First-principles data

- bare monoclinic ZrO2(-111), surface Zr atom (bonded to 6 O, and to Br of the adsorbate; 1.1 Å below the adsorbate-free surface's top heavy atom) beside intact adsorbed HBr, coverage 0.75 per nm²: r²SCAN ΔSCF on r²SCAN+rVV10 geometries (remark: its lab check passed, but had no case like this; its calibration, in a metal, may not carry over; at best metastable, as a reacted form is lower; less sure for a transition metal in a compound) EB(Zr 3d5/2) (adsorbate-free surface E_vac = 0, calibrated to one experimental line) 186.92 eV